Computed values

Q: What does PBE give for a neutral Al vacancy (site 7 of 8) in Ti3MoAl8 [Imm2] (24-atom cell, from the pure elements) (remark: doubtful: it includes the strain energy of another functional's geometry)?
A: The E$_{form}$ is 1.55 eV.

Task: estimate the PBE result for a neutral vacant Cd site (Va$_\text{Cd}$) (next to 4 Te) in Cd$_{3}$SeTe$_{2}$ [P3m1] (24-atom cell, from the pure elements).
Answer: E$_{form}$ 2.47 eV

Task: estimate the SevenNet-l3i5 (machine-learned potential) result for neutral antisite P on the Al sublattice (P$_\text{Al}$) in wurtzite AlP (48-atom cell, P-rich).
Answer: E$_{form}$ 0.49 eV

Task: estimate the PBEsol result for a neutral vacant O site (Va$_\text{O}$) (next to 2 Ti) in Sr$_{2}$TiNbO$_{6}$ [P4/mmm] (30-atom cell, from the pure elements).
Answer: E$_{form}$ 6.09 eV

Q: What does r2SCAN+D3(BJ) give for the neutral Cu self-interstitial (Cu$_\text{i}$) in Cu$_{2}$Al$_{3}$ [P$\bar{3}$m1] (45-atom cell, Al-rich) (remark: doubtful)?
A: The E$_{form}$ is 0.34 eV.

Task: estimate the PET-OMAD-S (machine-learned potential) result for a neutral vacant In site (Va$_\text{In}$) (site 1 of 3) in In$_{7}$Bi [P$\bar{6}$m2] (24-atom cell, In-rich).
Answer: E$_{form}$ 0.33 eV

Task: estimate the LDA result for a neutral vacant S site (Va$_\text{S}$) (site 3 of 4) in W$_{3}$MoS$_{8}$ [Pmm2] (24-atom cell, from the pure elements) (remark: doubtful: it includes the strain energy of another functional's geometry).
Answer: E$_{form}$ 3.96 eV

Q: What does PBEsol give for the neutral N interstitial (N$_\text{i}$) in CsSi [Cmcm] (36-atom cell, Cs-rich)?
A: The E$_{form}$ is -0.26 eV.